First-principles data

Ca3ZnMnO6 (R-3c), Co substituting for Zn, 1 in 4 by DFT (r2SCAN) (remark: not the ground state) => total spin moment m_s of the cell 15 μ_B, maximum spin magnetic moment on a single atom 2.645 μ_B
tetragonal MnNi₆Ga (P4/mmm, #123), Cu incorporated on the Ni sublattice (next to 4 Mn and 8 Ni), 1 out of 24 by DFT (r2SCAN) => substitution energy E_sub 0.26 eV
orthorhombic CsRbHgSn (Amm2, #38), neutral missing Cs atom, supercell of 32 atoms by DFT-PBEsol => average displacement of first-nearest-neighbor atoms away from the defect site -0.081 angstrom, maximum displacement of a host atom from its unrelaxed position 0.638 angstrom
tetragonal RaPo₃ (P4/mbm, #127) by DFT (r2SCAN) => unit-cell edge length a 8.464 angstrom, cell parameter along the c axis 4.507 angstrom
rhombohedral Hf₂Ta₃V₂C₇ (R3m, #160) by optB88-vdW => electronic DOS in a window of about ±0.4 eV centered on the Fermi energy 0.368 states/eV per atom
CaIrRu (Imma) by DFT-PBEsol => electronic DOS in a window of about ±0.4 eV centered on the Fermi energy 1.185 states/eV per atom, Hill-averaged shear modulus G_H 47.91 GPa, Young's modulus (Voigt–Reuss–Hill average) 131.4 GPa, Voigt-Reuss-Hill Poisson ratio ν_VRH 0.371, v_L (polycrystal) 4.684 km s⁻¹, v_t (polycrystal) 2.121 km s⁻¹
tetragonal Fe₄CoPd₂Ni (P4/mmm, #123) by DFT-PBEsol => unit-cell edge length a 5.146 angstrom, cell parameter along the c axis 3.629 angstrom, theoretical density 9.570 g/cm³, average nearest-neighbor distance 2.558 angstrom, avg. distance from Ni to its 12 NNs 2.579 angstrom
monoclinic PtSbAs(001) surface (P2₁/c, #14), 9.4 Å thick layer by SevenNet-l3i5 (machine-learned potential) => surface energy 0.55 J/m²
tetragonal V₈Au (I4/mmm, #139) by DFT-PBEsol => electronic DOS in a window of about ±0.2 eV centered on the Fermi energy 0.988 states/eV per atom
trigonal ordered Ta₀.₅Nb₀.₅WSe₄ (P3m1, #156), In incorporated on the W sublattice (site 2 of 2), 1 out of 8 by r²SCAN+rVV10 => substitution energy E_sub 3.65 eV
tetragonal Ni₆In₂C (P4/mmm, #123), N incorporated on the C sublattice, 1 out of 4 by HSE12 => electronic DOS in a window of about ±0.4 eV centered on the Fermi energy 0.385 states/eV per atom
orthorhombic AgInS₂(100) surface, 10.5 Å thick layer by HSEsol => IP 6.37 eV
CrPt5 (Cmmm), (010) surface, 11.7 Å film by hybrid DFT (HSE06) => electronic DOS in a window of about ±0.2 eV centered on the Fermi energy 0.684 states/eV per atom, near-E_F spin polarization 26.84 %, maximum spin magnetic moment on a single atom 3.224 μ_B
orthorhombic La₃LuCr₄C₂Si₄ (Amm2, #38) by OFR2 (remark: doubtful: it includes the strain energy of another functional's geometry) => formation energy referenced to the I4/mmm phases of La₂Cr₂CSi₂ and Lu₂Cr₂CSi₂ 14.86 meV/atom
orthorhombic Au₃In₂Sb(010) surface (Cmcm, #63), 3.7 Å thick layer by HSEsol => calculated VBM–CBM gap 0.00 eV
TiPd6Bi (P4/mmm), neutral Bi vacancy, 32-atom cell by DFT (r2SCAN) => electronic DOS in a window of about ±0.4 eV centered on the Fermi energy 0.487 states/eV per atom